Crystal	Symmetry	Case	Theory	Remark	Lowest resonant phonon-scattering frequency (sharp or broad, from the scattering phase shifts) [THz]
corundum-type Ga2O3	-	O vacancy, zero net charge	HSE06 (partly with r2SCAN force constants) + T-matrix	not checked against measurements; the change in the bonds probably reaches beyond the atoms calculated; a lower structure may have been missed; this charge state may not be the stable one	1.4
zinc-blende BP	F-43m	vacancy on P's site, charge +1	PBEsol (partly with r2SCAN force constants) + T-matrix	not checked against measurements; from a small supercell, whose images affect the defect strongly; a lower structure may have been missed; this charge state may not be the stable one	8.8
cubic diamond (C)	-	oxygen interstitial, zero net charge	PBEsol (partly with r2SCAN force constants) + T-matrix	not checked against measurements; from a small supercell, whose images affect the defect strongly	4.1
ZnInGaO4	R3m	beryllium-on-gallium substitution, ordered host, defect in charge state +1	r2SCAN + T-matrix	not checked against measurements; the defect's scattering is probably a little low; a charged defect's resonance can depend on the cell's size; the real, disordered material conducts heat much less well	2.2
zinc-blende Ge0.5Si0.5	F-43m	indium-on-germanium substitution, ordered host, defect in charge state -1	PBEsol (partly with r2SCAN force constants) + T-matrix	not checked against measurements; the real, disordered material conducts heat much less well	2.1
zinc-blende GaSb	F-43m	Sb vacancy, in the q = +3 charge state	PBEsol (partly with r2SCAN force constants) + T-matrix	not checked against measurements; the defect's scattering is probably a little low; a charged defect's resonance can depend on the cell's size; the host's gap nearly or wholly closes in this functional; a lower structure may have been missed; this charge state may not be the stable one	2.4
rutile SnO2	P42/mnm	nitrogen-on-oxygen substitution, charge state q = 0, spin S = 1/2	PBEsol (partly with r2SCAN force constants) + T-matrix	not checked against measurements; leaves out scattering by the defect's spin or reorientation	6.9
wurtzite AlN	-	indium-on-aluminum substitution, zero net charge	PBEsol (partly with r2SCAN force constants) + T-matrix	not checked against measurements	3.8